Compound & Space group & Case & Theory & Remark & Result \\
\hline
structure with 7 atomic layers of bcc molybdenum (110) sandwiched between fcc copper (111) leads & - & stack listed bottom to top, 10:8:10 surface unit cells, maximum strain 1.1%, twist between close-packed rows of successive crystals 6° then 6°, leads aligned & RPBE & the same calculation in r2SCAN missed its lab check; an idealized interface & adhesion energy per unit area between the Mo and the upper Cu 2.84 J m⁻² \\
amorphous SiO2 surface bearing 4.1 OH groups per nm² & - & reaction O-H* + SiH3(NSi2H6) → O-SiH2(NSi2H6)* + H2 (first ligand exchange), 1.45 nm² supercell & RPBE//r²SCAN+rVV10 & not checked against measurements; one patch of a glass that a learned potential made & pre-reaction adsorption energy, negative when bound 0.57 eV; net reaction energy including product desorption, from separated reactants to separated products -0.67 eV; overall reaction energy at the best site found, separated reactants to separated products -0.56 eV; ΔE_rxn from the separated reactants to the adsorbed products, prior to desorption -0.67 eV; desorption energy of the gaseous product -0.01 eV \\
*CH2C(C)C(CH3)CO + *O → *CHC(C)C(CH3)CO + *OH on Ru(10-15) & - & - & r²SCAN+rVV10//rev-vdW-DF2 & the same calculation in rev-vdW-DF2 missed its lab check; the barrier may be far too high, as the path may not begin at the reactant's lowest pose & ΔE‡ from the separately adsorbed reactants 2.54 eV \\
electron-attachment-induced NH3 loss from gas-phase SiF4(NH3) giving SiF4⁻ & - & - & PBE0-D3(BJ)//ωB97X-D3(BJ) & not checked against measurements & thermodynamic energy threshold E_thr at 0 K 0.57 eV \\
a free-standing (210) film of 14 cation layers cut from rock salt (Fm-3m) MgO & - & bare & r²SCAN+rVV10 & not checked against measurements; the k-mesh can miss a band edge & EA (bulk band edge, mean of both faces) -0.15 eV \\
zinc-blende BN & - & Sb_{B} center, charge state 0, 1×10²⁰ defects per cm³ & PBEsol (partly with r²SCAN force constants) + T-matrix and Boltzmann transport & the same calculation in r2SCAN missed its lab check; from a small supercell, whose images affect the defect strongly & relative decrease in lattice thermal conductivity κ_L at 300 K 74 %; added lattice thermal resistivity Δ(1/κ_L) at 300 K 3.3 m K/kW \\
Cl atom elimination from TiH3Cl upon gas-phase electron capture to leave the TiH3⁻ anion & - & - & PBE0-D3(BJ)//ωB97X-D3(BJ) & not checked against measurements & thermodynamic energy threshold E_thr at 0 K 3.21 eV \\
Ge & Fd-3m, #227 & biaxial tension, ε_xx = ε_yy, σ_zz = 0, z ⊥ (100) & DFT (r2SCAN) & - & Ge–Ge distance for the most elongated neighbor pair under 0% biaxial strain 2.460 Å; Ge–Ge distance for the most elongated neighbor pair under 0.8% biaxial strain 2.469 Å; Ge–Ge distance for the most elongated neighbor pair under 2% biaxial strain 2.482 Å; Ge–Ge distance for the most elongated neighbor pair under 4% biaxial strain 2.504 Å; Ge–Ge distance for the most elongated neighbor pair under 6% biaxial strain 2.526 Å; Ge–Ge distance for the most elongated neighbor pair under 8% biaxial strain 2.548 Å \\
the Σ73 (11 5 0)[001] symmetric tilt grain boundary in bcc W & - & - & PBEsol + Landauer transport & the same calculation in r2SCAN missed its lab check & RA 1.22 fΩ m²; average reflection probability R 53.3 %; G/A (Landauer) 0.4380 ×10¹⁵ S/m² \\
Co(0001) with a single adatom & - & reaction Co(acac)* → Co(acac)(g) at the added Co atom (originally bonded to 3 Co), 1.31 nm² supercell & rev-vdW-DF2//r²SCAN+rVV10 & not checked against measurements; a state may be metastable; its electronic state is in doubt & desorption energy of the volatile etch product 3.42 eV \\
GaSb & F-43m, #216 & Te_Sb at the ISF on the (111) plane, q = +1 & DFT (r2SCAN) & - & tellurium Bader net charge at the nearest site to the fault plane -0.56 e; nearest-neighbor distance of Te on the site nearest the fault plane 2.764 Å; net atomic charge of Te from Bader analysis, far from the fault -0.55 e; nearest-neighbor distance of Te far from the fault 2.762 Å \\
free-standing ZrO2 slab (parent phase: tetragonal P42/nmc, orientation: (001), cation layers: 6) & - & nitrogen incorporated at both surfaces, 1 × (2 N replacing 3 O) per side in each 26 Å² surface cell, axes of the 3.6 × 3.6 × 5.2 Å cell & one-shot HSE06 on r²SCAN+rVV10 orbitals and geometries & not checked against measurements; it may have no barrier to the lower form; only metastable; the k-mesh can miss a band edge & energy from the valence band maximum to the vacuum level (average of both surfaces) 5.54 eV; depth of the conduction band minimum below the vacuum level, averaged over both faces 2.52 eV; calculated band gap (counting any surface states) 3.01 eV \\
the reaction SiHCl* → SiH* + Cl* on Rh(211) & - & - & harmonic transition-state theory on optB88-vdW//rev-vdW-DF2 & the same calculation in rev-vdW-DF2 missed its lab check on barriers; no saddle, as the path falls straight to the products & 200 °C forward rate constant, log10(k/s⁻¹) 13.0; 300 °C forward rate constant, log10(k/s⁻¹) 13.1; 400 °C forward rate constant, log10(k/s⁻¹) 13.1; log10 of the site-normalized backward rate constant in s⁻¹ at unit coverages, 300 °C 1.8 \\
interstitial Co in amorphous Si2N2O & - & q = +2, ensemble mean over amorphous models, lowest-energy site in each & DFT (r2SCAN) & this method missed its lab check; a learned potential made the glass; the guest binds to a flaw of the glass in some cells & nearest-neighbour distance from Co 1.91 Å \\
TiAl growth by thermal ALD from alternating pulses of TiBr4 (first) and Al(C2H5)3 (second) on a γ-TiAl(110) substrate with Al termination & - & doses: 10 Pa for 2 s then 100 Pa for 10 s, with 5 s purges & a mean-field microkinetic model on rev-vdW-DF2 (worse than guessing on published processes) & this model missed its lab check; saturation is unsure, as dense layers rebuild the surface; no growth of TiAl, with solid TiC favoured; that may be false, as this functional puts deposition too far uphill; not yet steady & net areal density of Al atoms added per cycle at 100 °C -0.0068 atoms/nm²; net areal density of Ti atoms added per cycle at 100 °C 0.0076 atoms/nm² \\
single H atom adsorbed on Mo(110) & - & - & RPBE & the same calculation in r2SCAN+rVV10 missed its lab check on barriers & hopping barrier along the easiest diffusion direction 0.073 eV; hopping diffusion barrier along the second easiest direction 0.191 eV \\
hydroxylated α-Al2O3(0001), with 15.3 bridging OH per nm² & - & band of the O-H stretch of hydrogen-bonded OH bonded to two Al (2 modes per cell) at the reacting site before the step O-H* + HfCl4 → O-HfCl3* + HCl, 1.4 nm² cell & DFT-PBEsol & such values missed their lab check in r2SCAN+rVV10 & intensity-weighted average harmonic wavenumber 3402 cm-1 \\
gas-phase reaction Hf(CH3)2Cp2 + SiH3OH → Hf(OSiH3)(CH3)2Cp + CpH & - & second reactant: a molecular model of a lone silanol, in its smallest model; surface modeled: silica & ωB97X-D3(BJ) & - & ΔS‡(298 K, 1 bar) relative to separated reactants on the singlet surface -173.8 J/(mol K); ΔZPE‡ (singlet, relative to separated reactants) -10.0 kJ mol⁻¹ \\
the gas-phase reaction TeMe2 + NH3 → TeMe(NH2) + CH4 & - & - & ωB97M-V//PBE0-D3(BJ) & not checked against measurements; the barrier from the reactants' complex may be much higher & enthalpy of activation, ΔH‡, at T = 298 K for a single step, with separated reactants as the zero of enthalpy 280.3 kJ mol⁻¹; ΔG^‡ at 298 K, 1 bar for one step, referenced to isolated reactants 324 kJ mol⁻¹; ΔG^‡ at 500 K, 1 bar for one step, referenced to isolated reactants 354 kJ mol⁻¹; ΔG^‡ at 700 K, 1 bar for one step, referenced to isolated reactants 382 kJ mol⁻¹ \\
CaRh2P2 & I4/mmm, #139 & r²SCAN geometry & hybrid DFT (HSE06) & - & Fermi velocity averaged over the Fermi surface 4.47 ×10⁵ m/s \\
surface reaction Ir(C2H4)2_ads → Ir(C2H4)_ads + C2H4_ads at the Al/Ir-terminated (110) surface of IrAl & - & - & r²SCAN+rVV10//rev-vdW-DF2 & this method puts whole depositions too far uphill & reaction energy with each species adsorbed separately -0.16 eV \\
amorphous oxide of In and Ga in the atomic ratio 1:5 & - & Ga atom (bonded to 5 O; 3.72 Å from the defect) at an O vacancy holding one H (charge -1; as H on metal; the missing O was bonded to 3 Ga; nearest metals Ga at 2.1 Å, Ga at 2.2 Å, Ga at 2.3 Å, Ga at 3.1 Å and Ga at 3.7 Å) & DFT (r2SCAN) & not checked against measurements; a learned potential made the glass; metals trap two of the electrons, and in HSE06 such forms are almost never as stable as charge +1; includes a lasting rearrangement of the glass; without the cell's charged background, about 0.2 eV higher per unit of positive charge; with the core hole its sign may differ & Ga 1s binding energy shift without final-state effects, relative to the Ga average in the defect-free film -0.21 eV; initial-state Ga 1s core-level binding energy shift relative to the same atom in the defect-free structure -0.07 eV \\
NO on 4H-polytype SiC(0001) whose top Si atoms each carry one H & - & undissociated, 1.02 molecules/nm² & RPBE-D3//r²SCAN+rVV10 & not checked against measurements; at best metastable, as a reacted form is lower in r2SCAN+rVV10 & E_slab+ads − E_slab − E_ads,free -0.09 eV \\
HfO2 & Pca21 & P on Hf's site, with the pure elements as reservoirs & hybrid DFT (HSE06) & a hybrid suits this metal reservoir poorly; not checked against measurements & midgap formation energy 6.90 eV; defect charge state q (E_F at midgap) 1 e; charge-state +1 formation energy (E_F at the VB maximum) 3.86 eV; charge-state -1 formation energy (E_F at the VB maximum) 10.53 eV \\